{"compound": "beta-Mg2P2O7", "space_group": "C2/m", "method": "r²SCAN", "calculated bandgap [eV]": 6.34}
{"compound": "ordered Mg0.5Zn0.5O", "space_group": "#115", "system": "-2% isotropic strain within the (001) plane", "method": "B3LYP", "calculated bandgap [eV]": 3.85, "experimental value": "Mg0.5Zn0.5O (alloy): band gap 4.5 eV (film)"}
{"compound": "Zn8S6TeSe", "space_group": "#6", "method": "evGW0@r2SCAN", "calculated bandgap [eV]": 3.30}
{"compound": "Cu2MgTiS2Se2", "space_group": "#42", "method": "r2SCAN+rVV10", "calculated bandgap [eV]": 0.91}
{"compound": "NaLiHg2I6 (sodium lithium mercury iodide)", "space_group": "#8", "method": "PBE0-1/3", "calculated bandgap [eV]": 3.62}
{"compound": "Na2PdH6", "space_group": "Fm-3m", "system": "+2% uniaxial strain along [001]", "method": "GGA-PBEsol", "calculated bandgap [eV]": 2.66}
{"compound": "Zr3SeS", "space_group": "Cmcm", "method": "SCAN+rVV10", "calculated bandgap [eV]": 0.00}
{"compound": "AgCuCo2O4 (silver copper cobalt oxide)", "space_group": "#187", "method": "SCAN+rVV10", "calculated bandgap [eV]": 1.03}
{"compound": "ScZr2MgN", "space_group": "P4/mmm", "system": "+1.6% biaxial strain in the (001) plane", "method": "HISS", "calculated bandgap [eV]": 0.00}
{"compound": "Li3MoO3F3", "space_group": "R3", "system": "-1% biaxial strain in the (0001) plane", "method": "GGA-PBEsol", "calculated bandgap [eV]": 4.05}
{"compound": "barium metal (Ba)", "space_group": "#229", "method": "LDA", "calculated bandgap [eV]": 0.00, "experimental value": "band gap 0 eV (bcc, a metal, no gap)"}
{"compound": "BaCaPt2N2 (barium calcium platinum nitride)", "space_group": "#115", "method": "r2SCAN+SOC", "calculated bandgap [eV]": 0.00}
{"compound": "RbKAuP (rubidium potassium gold phosphide)", "space_group": "#11", "method": "HSE", "calculated bandgap [eV]": 1.47}
{"compound": "B3P2Sb", "space_group": "#44", "system": "uniaxial [100] strain of +3.6%", "method": "HSE", "calculated bandgap [eV]": 1.17}
{"compound": "Rb2TlRhF6", "space_group": "Fm-3m", "method": "HSE", "calculated bandgap [eV]": 4.40}
{"compound": "Ca4Si2Se7S", "space_group": "#6", "system": "+1.6% isotropic strain within the (100) plane", "method": "PBEsol0", "calculated bandgap [eV]": 4.02}